Relaxed structures from a DFT study of Ca on Al's site in GaAl3P4 (P-43m)

They can include metastable forms and reference structures, such as a clean host or a free molecule. Learned potentials proposed many of the starting structures, and made any amorphous part.

A periodic cell (Al17CaGa6P24, charge -1), relaxed in r2SCAN with forces of up to 0.14 eV/Å left:
48
Lattice="-5.4726 -5.4726 5.4726 -5.4726 5.4726 5.4726 -5.4726 0 -10.9453" pbc="T T T"
P -6.994 1.185 -6.692
Al -8.182 -2.774 -5.484
Al -8.242 2.698 -5.458
Ga -5.496 -0.062 -5.426
P -9.436 -4.277 -4.244
P -4.089 1.344 -4.116
P -9.6 1.365 -4.08
P -6.858 -1.412 -4.048
Ca -10.954 -2.703 -2.728
Al -5.486 -2.735 -2.681
Al -8.167 0.049 -2.712
Al -2.738 -0.013 -2.737
Al -10.946 2.737 -2.737
P -6.864 -4.119 -1.361
P -4.107 -1.362 -1.351
P -12.295 1.368 -1.395
P -6.792 1.417 -1.368
P -9.576 4.098 -1.366
P -9.397 -1.195 -1.196
Al -8.171 -2.716 0.044
Ga -10.93 0.047 0.038
Ga -5.473 0.007 0.009
Al -8.211 2.737 -0.005
P -12.284 -1.413 1.339
P -6.841 4.112 1.349
P -6.822 -1.352 1.415
P -9.585 1.424 1.412
P -4.083 1.356 1.36
Al -10.914 -2.738 2.7
Al -13.646 -0.059 2.709
Al -8.208 0.031 2.735
Al -5.462 2.739 2.68
Al -5.506 -2.738 2.776
Al -2.777 -0.059 2.76
P -4.09 4.061 4.049
P -6.859 -4.131 4.114
P -4.136 -1.413 4.134
P -9.597 -1.35 4.056
P -6.837 1.427 4.06
Al -8.248 -2.716 5.425
Ga -5.49 0.047 5.431
Ga -5.45 5.414 5.429
Ga -10.946 0.007 5.462
Al -8.21 2.737 5.479
P -7.019 -1.196 6.665
P -9.629 1.415 6.843
P -6.844 4.098 6.839
Al -8.251 0.048 8.183

A periodic cell (Al17CaGa6P24, charge +1, atomic moments summing to 1 μB), relaxed in r2SCAN with forces of up to 0.12 eV/Å left:
48
Lattice="-5.4726 -5.4726 5.4726 -5.4726 5.4726 5.4726 -5.4726 0 -10.9453" pbc="T T T"
P -6.946 1.234 -6.736
Al -8.197 -2.788 -5.476
Ga -5.481 -0.057 -5.455
Al -8.235 2.694 -5.46
Ga -10.928 5.436 -5.48
P -9.517 -4.189 -4.17
P -6.843 -1.427 -4.085
P -9.602 1.348 -4.077
P -4.105 1.323 -4.103
P -12.307 4.088 -4.105
Al -8.115 0.055 -2.771
Al -5.484 -2.742 -2.686
Ca -10.984 -2.447 -2.692
Al -2.736 -0.037 -2.741
Al -10.949 2.738 -2.733
P -4.099 -1.382 -1.359
P -12.295 1.346 -1.394
P -6.791 1.399 -1.355
P -9.578 4.087 -1.373
P -9.264 -1.093 -1.065
Ga -5.462 -0.018 -0.002
Al -8.212 2.733 -0.014
Al -8.142 -2.813 0.069
Ga -10.983 0.048 0.078
P -12.314 -1.411 1.363
P -6.822 -1.357 1.397
P -4.099 1.335 1.371
P -9.569 1.409 1.407
P -6.843 4.088 1.355
Al -10.917 -2.748 2.706
Al -13.686 -0.032 2.718
Al -8.207 0.005 2.733
Al -2.747 -0.049 2.74
Al -5.46 2.734 2.691
Al -5.505 -2.754 2.759
P -6.842 -4.152 4.097
P -9.592 -1.359 4.068
P -4.109 -1.424 4.104
P -12.32 1.329 4.099
P -6.846 1.405 4.067
P -4.101 4.057 4.086
Al -8.27 -2.814 5.396
Ga -5.424 0.04 5.391
Ga -10.954 -0.02 5.468
Al -8.202 2.735 5.482
P -7.145 -1.098 6.531
P -9.625 1.4 6.82
Al -8.3 0.057 8.229

A periodic cell (Al17CaGa6P24, atomic moments summing to 0.5 μB), relaxed in r2SCAN:
48
Lattice="-5.4726 -5.4726 5.4726 -5.4726 5.4726 5.4726 -5.4726 0 -10.9453" pbc="T T T"
P -6.935 1.25 -6.77
Al -8.163 -2.727 -5.547
Ga -5.522 -0.035 -5.456
Al -8.227 2.697 -5.501
P -9.319 -4.421 -4.417
P -6.876 -1.396 -4.067
P -4.113 1.343 -4.115
P -9.596 1.366 -4.116
Ca -10.657 -2.756 -2.767
Al -10.937 2.74 -2.769
Al -5.497 -2.723 -2.698
Al -2.753 -0.015 -2.744
Al -8.167 0.083 -2.739
P -6.869 -4.112 -1.367
P -4.122 -1.363 -1.362
P -12.295 1.36 -1.424
P -6.804 1.418 -1.364
P -9.596 4.095 -1.372
P -9.342 -1.104 -1.107
Ga -5.478 0.003 0.003
Al -8.222 2.744 -0.005
Al -8.168 -2.744 0.07
Ga -10.977 0.07 0.055
P -12.289 -1.422 1.336
P -4.099 1.355 1.348
P -6.822 -1.354 1.413
P -9.591 1.425 1.411
P -6.854 4.106 1.355
Al -10.909 -2.735 2.719
Al -13.631 -0.089 2.74
Al -8.221 0.02 2.736
Al -2.766 -0.025 2.743
Al -5.484 2.713 2.679
Al -5.481 -2.751 2.754
P -4.099 4.047 4.025
P -6.869 -4.115 4.087
P -9.587 -1.356 4.076
P -4.138 -1.385 4.108
P -6.859 1.406 4.07
Ga -5.522 0.024 5.44
Ga -5.523 5.377 5.368
Al -8.231 -2.719 5.45
Ga -10.956 -0.01 5.465
Al -8.23 2.735 5.465
P -6.94 -1.282 6.733
P -9.613 1.386 6.828
P -6.859 4.09 6.831
Al -8.236 0.007 8.158

A periodic cell (Al17CaGa6P24, charge +1, atomic moments summing to 1 μB), relaxed in r2SCAN with forces of up to 0.11 eV/Å left:
48
Lattice="-5.4726 -5.4726 5.4726 -5.4726 5.4726 5.4726 -5.4726 0 -10.9453" pbc="T T T"
P -6.852 -1.377 -9.562
Al -8.21 -0.013 -8.174
P -9.588 -1.389 -6.821
P -6.893 1.299 -6.779
Al -8.159 -2.742 -5.503
Ga -5.492 -0.017 -5.461
Al -8.206 2.698 -5.475
P -9.377 -4.327 -4.302
P -6.849 -1.387 -4.078
P -4.105 1.34 -4.091
P -9.584 1.37 -4.085
Ca -10.838 -2.54 -2.877
Al -5.491 -2.725 -2.694
Al -2.745 -0.019 -2.726
Al -8.135 0.07 -2.742
Al -10.934 2.752 -2.743
P -6.851 -4.115 -1.358
P -4.114 -1.368 -1.354
P -12.28 1.359 -1.395
P -9.583 4.095 -1.357
P -6.805 1.406 -1.335
P -9.318 -1.116 -1.089
Ga -5.468 -0.007 0.014
Al -8.215 2.749 0.009
Al -8.159 -2.784 0.08
Ga -10.979 0.052 0.083
P -12.295 -1.415 1.37
P -6.829 -1.346 1.413
P -4.1 1.346 1.38
P -9.578 1.419 1.415
P -6.846 4.107 1.375
Al -10.92 -2.75 2.727
Al -8.216 0.021 2.744
Al -5.47 2.735 2.694
Al -5.497 -2.731 2.773
Al -13.645 -0.061 2.759
P -6.847 -4.127 4.109
P -9.603 -1.342 4.078
P -6.861 1.422 4.082
P -4.1 4.053 4.078
Al -8.284 -2.789 5.411
Ga -5.445 0.076 5.409
Ga -5.495 5.4 5.435
Ga -10.961 -0.005 5.48
Al -8.224 2.751 5.492
P -7.144 -1.091 6.561
P -9.631 1.409 6.838
Al -8.297 0.069 8.246

A periodic cell (Al17CaGa6P24, atomic moments summing to 0.5 μB), relaxed in r2SCAN:
48
Lattice="-5.4726 -5.4726 5.4726 -5.4726 5.4726 5.4726 -5.4726 0 -10.9453" pbc="T T T"
P -9.604 -1.451 -6.807
P -7.105 1.047 -6.583
Al -8.189 -2.797 -5.463
Ga -10.912 5.427 -5.492
Ga -5.431 -0.109 -5.42
Al -8.261 2.721 -5.431
P -9.478 -4.235 -4.179
P -6.821 -1.444 -4.056
P -9.597 1.34 -4.069
P -4.069 1.332 -4.12
P -12.296 4.072 -4.105
Al -8.104 0.058 -2.764
Al -2.706 -0.034 -2.739
Al -10.947 2.718 -2.718
Ca -10.929 -2.75 -2.424
P -4.074 -1.381 -1.357
P -12.295 1.342 -1.377
P -6.756 1.4 -1.367
P -9.543 4.071 -1.383
P -9.253 -1.108 -1.115
Ga -5.437 -0.015 0.003
Al -8.17 2.727 -0.007
Al -8.103 -2.77 0.058
Ga -10.919 0.058 0.05
P -12.257 -1.418 1.336
P -6.783 -1.367 1.414
P -4.073 1.346 1.364
P -9.534 1.402 1.411
P -6.807 4.084 1.362
Al -10.88 -2.743 2.71
Al -13.635 -0.052 2.695
Al -2.797 -0.114 2.72
Al -8.176 -0.002 2.747
Al -5.443 2.713 2.718
Al -5.473 -2.785 2.767
Al -10.915 2.713 2.797
P -6.841 -4.145 4.111
P -9.55 -1.382 4.078
P -12.294 1.324 4.103
P -6.812 1.38 4.088
P -4.075 4.071 4.069
Al -8.193 -2.738 5.459
Ga -10.912 -0.029 5.466
Ga -5.484 -0.016 5.46
Al -8.188 2.712 5.475
P -6.917 -1.303 6.757
P -9.587 1.375 6.835
Al -8.211 0.004 8.167

A periodic cell (Al17CaGa6P24, atomic moments summing to 0.5 μB), relaxed in r2SCAN with forces of up to 0.18 eV/Å left:
48
Lattice="-5.4726 -5.4726 5.4726 -5.4726 5.4726 5.4726 -5.4726 0 -10.9453" pbc="T T T"
P -7.002 1.188 -6.687
Al -8.178 -2.752 -5.491
Al -8.246 2.718 -5.458
Ga -5.482 -0.056 -5.429
P -9.42 -4.282 -4.259
P -6.851 -1.41 -4.055
P -4.093 1.341 -4.109
P -9.603 1.364 -4.082
Ca -10.939 -2.684 -2.724
Al -5.482 -2.737 -2.684
Al -2.737 -0.021 -2.738
Al -8.157 0.055 -2.736
Al -10.948 2.746 -2.737
P -4.106 -1.367 -1.354
P -12.295 1.364 -1.395
P -6.796 1.41 -1.364
P -9.579 4.099 -1.37
P -9.371 -1.164 -1.164
Al -8.168 -2.747 0.049
Ga -5.473 -0.001 0.004
Al -8.21 2.739 -0.008
Ga -10.948 0.055 0.052
P -12.286 -1.412 1.344
P -6.827 -1.354 1.403
P -1.372 -1.372 1.37
P -9.575 1.421 1.41
P -4.092 1.352 1.361
P -6.841 4.105 1.352
Al -10.916 -2.742 2.707
Al -13.641 -0.056 2.725
Al -2.781 -0.055 2.75
Al -8.21 0.018 2.736
Al -5.467 2.736 2.684
Al -5.506 -2.743 2.765
P -6.858 -4.13 4.108
P -9.594 -1.355 4.069
P -4.14 -1.411 4.127
P -12.328 1.351 4.112
P -6.846 1.422 4.061
P -4.096 4.066 4.055
Al -8.251 -2.743 5.426
Ga -5.48 0.05 5.421
Ga -5.47 5.42 5.43
Ga -10.946 -0.001 5.468
Al -8.211 2.738 5.48
P -7.035 -1.182 6.649
P -9.624 1.41 6.838
Al -8.261 0.05 8.198

A periodic cell (Al35CaGa12P48, charge -1), relaxed in r2SCAN:
96
Lattice="5.4726 10.9453 5.4726 5.4726 5.4726 -10.9453 -5.4726 10.9453 -5.4726" pbc="T T T"
Al 0.001 13.683 -13.681
P 1.362 15.058 -12.317
P 4.091 17.785 -12.321
Al 2.726 13.685 -10.956
Ga -0.03 16.376 -10.902
Al 2.767 19.173 -10.911
P 3.942 9.723 -9.736
P 1.344 12.342 -9.594
P 4.1 15.043 -9.58
P 1.37 17.781 -9.578
P 6.836 17.768 -9.573
P -1.389 15.01 -9.537
P 4.131 20.521 -9.547
Ca 5.484 8.181 -8.195
Al 2.704 10.97 -8.239
Al 0.004 13.672 -8.213
Al 5.469 13.669 -8.212
Al 2.73 16.406 -8.213
Al 5.472 19.141 -8.21
Al 2.74 21.887 -8.201
Al 8.199 21.881 -8.216
P -1.331 12.296 -6.878
P 6.816 20.512 -6.872
P 1.385 9.561 -6.85
P 4.099 12.306 -6.845
P 1.369 15.039 -6.843
P 6.84 15.035 -6.844
P 4.104 17.769 -6.85
P 9.572 17.773 -6.844
P 1.367 20.509 -6.849
P 4.1 23.266 -6.84
P 3.919 6.657 -6.674
P 7.015 9.749 -6.671
Ga 0.009 10.926 -5.488
Al -2.7 13.643 -5.512
Al 2.736 13.667 -5.476
Al 8.217 13.682 -5.464
Ga -0.004 16.397 -5.47
Ga 5.478 16.408 -5.469
Al 2.742 19.14 -5.486
Al 8.18 19.164 -5.505
Ga 5.473 21.885 -5.482
Al 2.697 8.169 -5.433
Ga 5.496 10.986 -5.432
P -3.929 12.131 -4.277
P 1.338 6.82 -4.06
P -1.33 9.537 -4.123
P 4.108 9.565 -4.115
P 1.372 12.297 -4.105
P 6.847 12.353 -4.055
P -1.382 15.038 -4.101
P 4.098 15.038 -4.107
P 9.581 15.052 -4.104
P 1.383 17.765 -4.123
P 6.849 17.775 -4.103
P 4.113 20.503 -4.117
Al -2.697 10.894 -2.766
Al 0.029 19.142 -2.767
Al 2.72 5.448 -2.724
Al -0.004 8.2 -2.732
Al 5.466 8.194 -2.74
Al 2.736 10.918 -2.741
Al -0.005 13.667 -2.744
Al 5.438 13.669 -2.711
Al 2.732 16.397 -2.737
Al 8.163 16.36 -2.711
Al -2.699 16.454 -2.713
Al 5.482 19.141 -2.737
Al 2.755 21.875 -2.748
P 1.358 4.089 -1.354
P 4.099 6.825 -1.37
P -1.394 6.869 -1.402
P 1.366 9.568 -1.366
P 4.077 12.292 -1.362
P 1.36 15.035 -1.368
P 6.793 15.004 -1.35
P -1.328 17.827 -1.371
P 4.107 17.767 -1.381
P 1.394 20.48 -1.417
Ga -0.031 5.505 -0.033
Al 2.732 8.194 0
Ga -0.009 10.941 -0.008
Ga 5.47 10.931 -0.003
Al 2.723 13.667 0.007
Al 8.196 13.666 0.012
Ga 0.002 16.418 0.002
Ga 5.466 16.406 0.014
Al 2.75 19.138 -0.013
Ga 0.028 21.84 -0.048
P 1.368 6.834 1.368
P 4.104 9.563 1.363
P 6.835 12.294 1.376
P 4.094 15.031 1.374
P 1.372 17.793 1.365
Al 2.74 10.929 2.737
Al 5.471 13.668 2.744

A periodic cell (Al35CaGa12P48, charge +1, atomic moments summing to 1 μB), relaxed in r2SCAN:
96
Lattice="5.4726 10.9453 5.4726 5.4726 5.4726 -10.9453 -5.4726 10.9453 -5.4726" pbc="T T T"
Al 0 13.682 -13.68
P 1.365 15.054 -12.316
Al 2.731 13.699 -10.948
Ga -0.017 16.391 -10.927
Al 2.808 19.104 -10.873
P 3.787 9.877 -9.896
P 1.337 12.345 -9.6
P 6.844 12.317 -9.571
P -1.379 15.026 -9.555
P 4.104 15.044 -9.575
P 1.364 17.773 -9.568
P 4.139 20.537 -9.54
Ca 5.436 8.491 -8.194
Al 2.649 11.013 -8.164
Al -0.011 13.685 -8.195
Al 5.474 13.687 -8.207
Al 2.735 16.402 -8.205
Al 0.003 19.145 -8.2
Al 5.47 19.119 -8.208
Al 2.738 21.887 -8.188
P -1.348 12.292 -6.863
P 6.805 20.534 -6.878
P 1.37 9.553 -6.832
P 4.106 12.317 -6.84
P 1.371 15.039 -6.838
P 6.842 15.043 -6.839
P 4.1 17.77 -6.841
P 1.369 20.514 -6.842
P 4.098 23.271 -6.839
P 3.991 6.737 -6.734
P 7.139 9.858 -6.547
Al 8.13 19.092 -5.554
Ga 0.003 10.937 -5.47
Al -2.71 13.638 -5.492
Al 2.728 13.677 -5.459
Al 8.216 13.696 -5.465
Ga 0.007 16.408 -5.471
Ga 5.47 16.405 -5.468
Al 2.739 19.144 -5.478
Ga 5.453 21.888 -5.479
Al 2.705 8.168 -5.435
Ga 5.441 11.007 -5.385
P -4.021 12.238 -4.183
P 1.341 6.82 -4.068
P -1.353 9.56 -4.11
P 4.099 9.56 -4.098
P 1.371 12.301 -4.097
P 6.858 12.357 -4.053
P -1.365 15.031 -4.11
P 4.1 15.041 -4.102
P 9.582 15.054 -4.099
P 1.38 17.774 -4.112
P 6.839 17.771 -4.092
P 4.107 20.511 -4.112
Al -2.728 10.925 -2.758
Al -2.649 16.477 -2.769
Al 0.031 19.159 -2.761
Al 2.737 5.461 -2.731
Al 0.006 8.219 -2.741
Al 2.73 10.929 -2.728
Al 0.007 13.675 -2.733
Al 5.439 13.685 -2.703
Al 2.735 16.407 -2.734
Al 8.189 16.382 -2.715
Al 5.467 19.147 -2.739
Al 2.743 21.88 -2.748
P 1.377 4.078 -1.373
P 4.106 6.829 -1.368
P -1.398 6.87 -1.399
P 1.367 9.568 -1.36
P -1.366 12.304 -1.378
P 4.084 12.299 -1.361
P 1.367 15.043 -1.365
P 6.813 15.028 -1.352
P -1.327 17.825 -1.351
P 4.103 17.778 -1.376
P 1.383 20.505 -1.388
Ga 0.055 5.535 -0.088
Al 2.748 8.204 -0.006
Ga -0.001 10.937 0.001
Ga 5.471 10.938 -0.002
Al 2.728 13.672 0.005
Al 8.196 13.674 0.012
Ga 0.019 16.417 0.005
Ga 5.461 16.414 0.008
Al 2.748 19.149 -0.009
Ga 0.025 21.868 -0.011
P 4.107 9.567 1.366
P 1.37 12.299 1.371
P 6.835 12.301 1.372
P 4.096 15.038 1.368
P 1.375 17.797 1.369
Al 2.738 10.927 2.732
Al 5.466 13.672 2.728
Al 2.731 16.409 2.716
P 4.11 12.295 4.095

A periodic cell (Al35CaGa12P48, atomic moments summing to 0.5 μB), relaxed in r2SCAN with forces of up to 0.11 eV/Å left:
96
Lattice="5.4726 10.9453 5.4726 5.4726 5.4726 -10.9453 -5.4726 10.9453 -5.4726" pbc="T T T"
Al 0.006 13.679 -13.686
P 1.36 15.055 -12.309
P 4.093 17.804 -12.307
Ga 0.01 10.95 -10.952
Ga 5.445 10.981 -10.959
Al 2.739 13.688 -10.946
Ga -0.023 16.391 -10.896
Ga 5.469 16.419 -10.942
Al 2.756 19.198 -10.904
P 4.026 9.657 -9.676
P 1.37 12.326 -9.584
P 4.102 15.053 -9.576
P 1.373 17.791 -9.577
P 6.839 17.785 -9.576
P -1.378 15.014 -9.542
P 4.135 20.532 -9.543
Ca 5.644 8.002 -8.291
Al 2.744 10.953 -8.231
Al 8.226 10.991 -8.168
Al 0.03 13.688 -8.216
Al 5.473 13.68 -8.21
Al 2.738 16.424 -8.211
Al 5.481 19.153 -8.203
Al 2.738 21.897 -8.204
P 1.384 9.57 -6.858
P -1.328 12.298 -6.878
P 6.832 20.523 -6.862
P 4.107 12.318 -6.847
P 6.84 15.049 -6.842
P 1.376 15.057 -6.84
P 4.109 17.785 -6.845
P 1.37 20.519 -6.846
P 4.108 23.267 -6.843
P 3.95 6.691 -6.7
P 6.963 9.72 -6.702
Al -2.662 13.735 -5.554
Ga -0.001 5.47 -5.464
Ga 0.03 10.938 -5.49
Al 2.742 13.678 -5.48
Al 8.204 13.685 -5.468
Ga -0.006 16.42 -5.482
Ga 5.474 16.416 -5.468
Al 2.742 19.15 -5.484
Al 8.191 19.177 -5.485
Al 2.737 24.619 -5.471
Al 2.712 8.203 -5.445
Ga 5.48 10.99 -5.433
P -3.755 11.962 -4.462
P 1.354 6.834 -4.08
P -1.313 9.531 -4.14
P 4.107 9.578 -4.106
P 1.369 12.316 -4.107
P 6.844 12.352 -4.065
P 4.103 15.044 -4.106
P 9.578 15.049 -4.101
P -1.376 15.066 -4.089
P 1.382 17.773 -4.123
P 6.848 17.782 -4.106
P 4.116 20.515 -4.12
Al 0.011 19.139 -2.773
Al 2.753 21.89 -2.765
Al 2.732 5.465 -2.734
Al 0.015 8.2 -2.721
Al 5.471 8.208 -2.741
Al -2.643 10.856 -2.706
Al 2.731 10.931 -2.742
Al -0.004 13.678 -2.743
Al 5.449 13.677 -2.716
Al 2.735 16.403 -2.742
Al 8.162 16.379 -2.712
Al 5.481 19.148 -2.742
P 1.35 4.112 -1.373
P 4.096 6.845 -1.374
P -1.383 6.867 -1.392
P 1.366 9.58 -1.361
P 4.084 12.3 -1.368
P 1.362 15.045 -1.37
P -1.333 17.831 -1.366
P 4.109 17.772 -1.384
P 1.408 20.478 -1.43
P 6.804 15.015 -1.349
Al 2.731 8.207 0.003
Ga 5.472 10.941 -0.007
Al 2.73 13.673 -0.002
Ga -0.001 16.421 -0.001
Al 2.748 19.129 -0.012
P 1.37 6.845 1.369
P 4.107 9.574 1.361
P 6.84 12.311 1.366
P 4.098 15.041 1.367
P 1.375 17.789 1.367
Al 2.73 10.932 2.725
Al 5.471 13.674 2.73
Al 2.738 16.414 2.732
P 4.09 12.312 4.088
Ga 5.432 10.861 5.377

A periodic cell (Al17CaGa6P24, charge +1, net moment 2 μB), relaxed in HSE06 with forces of up to 0.10 eV/Å left:
48
Lattice="-5.4726 -5.4726 5.4726 -5.4726 5.4726 5.4726 -5.4726 0 -10.9453" pbc="T T T"
Al -8.211 -0.043 -8.19
P -6.934 1.256 -6.748
Al -8.195 -2.793 -5.475
Ga -5.488 -0.05 -5.466
Al -8.235 2.676 -5.459
Ga -10.927 5.435 -5.475
P -9.51 -4.188 -4.173
P -6.837 -1.429 -4.089
P -9.609 1.348 -4.068
P -4.11 1.323 -4.102
Al -8.106 0.058 -2.784
Al -5.482 -2.748 -2.695
Ca -10.974 -2.442 -2.706
Al -2.738 -0.033 -2.739
Al -10.953 2.742 -2.732
P -4.102 -1.386 -1.366
P -12.295 1.345 -1.396
P -6.798 1.39 -1.35
P -9.575 4.086 -1.374
P -9.243 -1.075 -1.042
Ga -5.452 -0.017 0
Al -8.207 2.742 -0.012
Al -8.131 -2.822 0.085
Ga -10.996 0.054 0.092
P -12.321 -1.42 1.364
P -6.816 -1.36 1.398
P -4.093 1.335 1.381
P -9.559 1.403 1.402
P -6.84 4.088 1.365
Al -10.928 -2.754 2.705
Al -13.688 -0.031 2.714
Al -8.207 -0.002 2.733
Al -5.459 2.731 2.7
Al -5.498 -2.758 2.761
P -6.841 -4.152 4.097
P -9.6 -1.363 4.065
P -4.104 -1.43 4.1
P -12.324 1.333 4.095
P -6.853 1.398 4.069
P -4.1 4.051 4.094
Al -8.287 -2.823 5.383
Ga -5.413 0.046 5.379
Ga -10.962 -0.021 5.465
Al -8.206 2.739 5.478
P -7.17 -1.077 6.507
P -9.623 1.394 6.815
P -6.843 4.088 6.842
Al -8.313 0.064 8.244

A periodic cell (Al17CaGa6P24, net moment 1 μB), relaxed in HSE06:
48
Lattice="-5.4726 -5.4726 5.4726 -5.4726 5.4726 5.4726 -5.4726 0 -10.9453" pbc="T T T"
P -6.95 1.243 -6.747
Al -8.115 -2.677 -5.556
Al -8.23 2.695 -5.473
Ga -5.513 -0.021 -5.43
P -9.209 -4.492 -4.481
P -9.593 1.37 -4.088
P -4.1 1.362 -4.115
P -6.854 -1.388 -4.04
Ca -10.768 -2.882 -2.914
Al -10.935 2.746 -2.754
Al -5.475 -2.737 -2.696
Al -2.755 -0.004 -2.743
Al -8.189 0.053 -2.693
P -4.115 -1.355 -1.356
P -12.283 1.354 -1.406
P -6.81 1.418 -1.364
P -9.597 4.105 -1.356
P -6.86 -4.093 -1.348
P -9.453 -1.249 -1.254
Al -8.191 -2.693 0.046
Ga -10.91 0.031 0.021
Ga -5.483 0.011 0.007
Al -8.213 2.745 0.003
P -12.278 -1.412 1.325
P -1.395 -1.373 1.379
P -6.826 -1.35 1.414
P -9.581 1.414 1.399
P -4.094 1.364 1.358
P -6.85 4.121 1.358
Al -10.919 -2.738 2.72
Al -8.213 0.028 2.738
Al -5.482 2.731 2.68
Al -5.497 -2.741 2.755
Al -13.585 -0.109 2.79
Al -2.783 -0.023 2.768
P -4.087 4.059 4.044
P -6.877 -4.103 4.103
P -4.153 -1.39 4.123
P -9.6 -1.345 4.066
P -6.849 1.421 4.07
Al -8.253 -2.698 5.446
Ga -5.548 5.367 5.367
Ga -10.949 0.006 5.47
Ga -5.512 0.05 5.45
Al -8.227 2.74 5.469
P -6.968 -1.248 6.717
P -9.614 1.403 6.841
Al -8.237 0.03 8.171

A periodic cell (Al17CaGa6P24, charge -1), relaxed in HSE06:
48
Lattice="-5.4726 -5.4726 5.4726 -5.4726 5.4726 5.4726 -5.4726 0 -10.9453" pbc="T T T"
P -7.002 1.179 -6.685
Al -8.18 -2.775 -5.485
Al -8.244 2.694 -5.457
Ga -5.496 -0.062 -5.428
P -9.425 -4.286 -4.255
P -4.09 1.345 -4.111
P -9.601 1.367 -4.074
P -6.856 -1.413 -4.047
Ca -10.951 -2.706 -2.73
Al -5.485 -2.736 -2.683
Al -8.168 0.047 -2.709
Al -2.737 -0.012 -2.737
Al -10.95 2.734 -2.734
P -6.864 -4.114 -1.358
P -4.106 -1.364 -1.354
P -12.296 1.364 -1.393
P -6.793 1.417 -1.37
P -9.576 4.097 -1.372
P -9.39 -1.189 -1.188
Al -8.175 -2.714 0.047
Ga -10.926 0.045 0.041
Ga -5.473 0.006 0.008
Al -8.21 2.741 -0.008
P -12.29 -1.412 1.34
P -6.823 -1.353 1.417
P -9.579 1.426 1.411
P -4.085 1.358 1.361
P -6.84 4.109 1.352
Al -10.918 -2.734 2.699
Al -13.645 -0.054 2.709
Al -8.211 0.028 2.736
Al -5.462 2.739 2.685
Al -5.503 -2.738 2.771
Al -2.778 -0.058 2.763
P -4.088 4.062 4.049
P -6.86 -4.125 4.111
P -9.598 -1.354 4.057
P -4.136 -1.415 4.13
P -6.841 1.426 4.059
Al -8.247 -2.714 5.428
Ga -5.491 0.047 5.43
Ga -5.451 5.414 5.427
Ga -10.947 0.006 5.462
Al -8.209 2.741 5.479
P -7.026 -1.188 6.657
P -9.624 1.416 6.84
P -6.845 4.099 6.844
Al -8.25 0.047 8.178

A periodic cell (Al17CaGa6P24, net moment 1 μB), relaxed in HSE06 with forces of up to 0.12 eV/Å left:
48
Lattice="-5.4726 -5.4726 5.4726 -5.4726 5.4726 5.4726 -5.4726 0 -10.9453" pbc="T T T"
P -6.967 1.228 -6.755
Al -8.222 -2.792 -5.504
Ga -5.531 -0.059 -5.465
Al -8.256 2.677 -5.487
P -9.498 -4.237 -4.22
P -6.869 -1.44 -4.079
P -4.114 1.318 -4.121
P -9.628 1.352 -4.101
Al -8.121 0.094 -2.801
Al -5.499 -2.74 -2.685
Al -2.738 -0.023 -2.741
Al -10.96 2.733 -2.749
Ca -10.804 -2.573 -2.579
P -4.108 -1.38 -1.368
P -12.322 1.357 -1.421
P -6.799 1.412 -1.364
P -9.598 4.099 -1.384
P -9.209 -1.005 -1.004
Ga -5.455 0.001 -0.003
Al -8.229 2.749 -0.023
Al -8.129 -2.804 0.088
Ga -11.024 0.085 0.078
P -12.314 -1.434 1.341
P -6.857 4.099 1.339
P -6.825 -1.339 1.403
P -9.582 1.418 1.404
P -4.097 1.356 1.358
Al -10.913 -2.739 2.696
Al -13.687 -0.053 2.683
Al -8.224 0.015 2.747
Al -2.773 -0.049 2.741
Al -5.475 2.736 2.683
Al -5.503 -2.757 2.76
P -6.868 -4.129 4.102
P -9.598 -1.374 4.066
P -4.143 -1.409 4.107
P -12.346 1.328 4.088
P -6.849 1.411 4.054
P -4.102 4.06 4.053
Al -8.233 -2.734 5.443
Ga -5.524 0.008 5.422
Ga -5.472 5.419 5.429
Ga -10.95 -0.012 5.459
Al -8.212 2.728 5.472
P -6.971 -1.271 6.716
P -9.627 1.401 6.826
P -6.854 4.091 6.833
Al -8.261 0.01 8.152

A periodic cell (Al17CaGa6P24, charge +1, net moment 2 μB), relaxed in DD-RSH-CAM:
48
Lattice="-5.4726 -5.4726 5.4726 -5.4726 5.4726 5.4726 -5.4726 0 -10.9453" pbc="T T T"
Al -8.214 -0.045 -8.192
P -6.944 1.255 -6.749
Al -8.191 -2.794 -5.476
Ga -5.487 -0.05 -5.467
Al -8.239 2.677 -5.458
Ga -10.927 5.437 -5.474
P -9.503 -4.185 -4.17
P -6.839 -1.431 -4.086
P -9.606 1.349 -4.063
P -4.106 1.326 -4.1
Al -8.104 0.059 -2.783
Al -5.482 -2.748 -2.695
Ca -10.975 -2.438 -2.705
Al -2.738 -0.034 -2.74
Al -10.953 2.742 -2.732
P -4.099 -1.389 -1.368
P -12.297 1.347 -1.401
P -6.799 1.395 -1.353
P -9.572 4.083 -1.377
P -9.238 -1.078 -1.045
Ga -5.453 -0.017 0
Al -8.207 2.741 -0.012
Al -8.13 -2.822 0.085
Ga -10.996 0.053 0.092
P -12.324 -1.425 1.365
P -6.819 -1.362 1.402
P -4.091 1.338 1.383
P -9.556 1.407 1.404
P -6.843 4.085 1.367
Al -10.927 -2.753 2.704
Al -13.685 -0.033 2.715
Al -8.207 -0.001 2.733
Al -5.459 2.73 2.7
Al -5.499 -2.757 2.763
P -6.844 -4.15 4.095
P -9.597 -1.366 4.061
P -4.1 -1.435 4.1
P -12.326 1.335 4.093
P -6.856 1.401 4.067
P -4.099 4.05 4.091
Al -8.288 -2.823 5.383
Ga -5.412 0.046 5.379
Ga -10.961 -0.022 5.465
Al -8.206 2.739 5.479
P -7.175 -1.08 6.51
P -9.622 1.399 6.818
P -6.845 4.085 6.845
Al -8.315 0.064 8.242
